Computed values

We ran rev-vdW-DF2 on CCF2(ads) → CCF(ads) + F(ads) on the Ir(100) surface (remark: this method missed its lab check) and found that its ETS − EIS, with the adsorbed reactant as initial state is 0.69 eV.
When the reaction RhCp(CO)2* → RhCp(CO)* + CO* on Rh(211) precovered with 11.2 H per nm² (1.78 nm² cell) is calculated with RPBE//rev-vdW-DF2 (remark: an adsorbate's ring lies on the surface, and has nearly left its metal), the ETS − EIS, with the adsorbed reactant as initial state is 0.18 eV.
When HCOOH* → COOH* + H* on Ru(10-15) at a DMPD precoverage of 1.2 nm⁻² (1.69 nm² cell, dmpd: 2,4-dimethylpentadienyl) is calculated with optB88-vdW//rev-vdW-DF2 (remark: the same calculation in rev-vdW-DF2 missed its lab check on clean surfaces' barriers), the ETS − EIS, with the adsorbed reactant as initial state is 0.38 eV and the reverse barrier height, Eb,rev, from products at infinite separation on the surface is 0.89 eV.
We ran RPBE//rev-vdW-DF2 on the reaction Mo(C6H6)(CO)3* → Mo(cyclo[CCHCHCHCHCH])(CO)3* + H* on Mo(110) precovered with 9.1 CO per nm² (1.75 nm² cell) (remark: the barrier may be too high, as the path starts above the reactants' lowest state) and found that its ETS − EIS, with the adsorbed reactant as initial state is 3.12 eV.